Simulation summary

r2SCAN+SOC gives monoclinic manganese indium fluoride (MnInF5) in C2/c, #15 a magnetic anisotropy constant of 0.0056 MJ/m³ and a magnetic anisotropy energy of 0.0036 meV per magnetic atom.